First-principles data

TaNi4Ag (space group F-43m) by DFT-r2SCAN => enthalpy of formation -0.13 eV atom⁻¹
Ca3Ag2In (space group P4/mmm) by DFT-r2SCAN => enthalpy of formation -0.38 eV atom⁻¹
Rb2LiPBr6 (space group Fm-3m) by r2SCAN+rVV10 => enthalpy of formation -1.26 eV atom⁻¹
Zr6CuZn5 (space group Immm) by DFT-r2SCAN => enthalpy of formation -0.28 eV atom⁻¹
AgCuSe4 (space group P2/c) by DFT-r2SCAN => enthalpy of formation -0.09 eV atom⁻¹
Ca4CmO(BO3)3 (space group Cm) by DFT-r2SCAN => enthalpy of formation -3.19 eV atom⁻¹
KMg4As3 (space group R-3m) by r2SCAN+rVV10 => enthalpy of formation -0.79 eV atom⁻¹
NbPdAl (space group Cmcm) by DFT-r2SCAN => enthalpy of formation -0.57 eV atom⁻¹
CaHgUBr6 (space group P-31c) by r2SCAN+rVV10 => enthalpy of formation -1.57 eV atom⁻¹
CsRbSiTeSe2 (space group C2/m) by r2SCAN+rVV10 => enthalpy of formation -1.05 eV atom⁻¹
GeSb3Te6 (space group P2_1/m) by r2SCAN+rVV10 => enthalpy of formation -0.05 eV atom⁻¹
C9H18Cu2N7 (space group P-1) by r2SCAN+rVV10 => enthalpy of formation -0.07 eV atom⁻¹
ScIr2Zn (space group P4/mmm) by DFT-r2SCAN => enthalpy of formation -0.67 eV atom⁻¹
Na6SnI8 (space group Fm-3m) by r2SCAN+rVV10 => enthalpy of formation -1.28 eV atom⁻¹
ErCo6Ge6 (space group P6/mmm) by DFT-r2SCAN => enthalpy of formation -0.21 eV atom⁻¹
Li3Eu2NbN4 (space group C2/c) by DFT-r2SCAN => enthalpy of formation -1.03 eV atom⁻¹
Hf3Ni3PdAs4 (space group Pm) by DFT-r2SCAN => enthalpy of formation -0.79 eV atom⁻¹
Mg8Al (space group I4/mmm) by DFT-r2SCAN => enthalpy of formation 0.02 eV atom⁻¹
Na5SrCl7 (space group Cmcm) by DFT-r2SCAN => enthalpy of formation -2.26 eV atom⁻¹
Zr3NiRu2Ga3 (space group P-62m) by DFT-r2SCAN => enthalpy of formation -0.67 eV atom⁻¹
Pb3Fe2(PO4)4 (space group P2_1/c) by r2SCAN+U => enthalpy of formation -2.20 eV atom⁻¹
La2Rh2GeSi (space group P4mm) by DFT-r2SCAN => enthalpy of formation -0.96 eV atom⁻¹
Rb2KNpF6 (space group P2_1/c) by DFT-r2SCAN => enthalpy of formation -3.40 eV atom⁻¹
Cs6Au2I3Cl (space group C2/m) by r2SCAN+rVV10 => enthalpy of formation -1.33 eV atom⁻¹
Sc4MgRh2Pd (space group R-3m) by DFT-r2SCAN => enthalpy of formation -0.74 eV atom⁻¹
Na2CuPd2O6 (space group C2/m) by DFT-r2SCAN => enthalpy of formation -0.97 eV atom⁻¹
UPuRuPd (space group F-43m) by DFT-r2SCAN => enthalpy of formation -0.38 eV atom⁻¹
MgPt6Sb (space group Fm-3m) by DFT-r2SCAN => enthalpy of formation -0.43 eV atom⁻¹
BaMg3 (space group Fm-3m) by DFT-r2SCAN => enthalpy of formation -0.01 eV atom⁻¹
LaRuIn4 (space group Pmma) by DFT-r2SCAN => enthalpy of formation -0.46 eV atom⁻¹
Pd4Cu3In2 (space group C2/m) by DFT-r2SCAN => enthalpy of formation -0.34 eV atom⁻¹
CaCu2P4 (space group Fddd) by DFT-r2SCAN => enthalpy of formation -0.49 eV atom⁻¹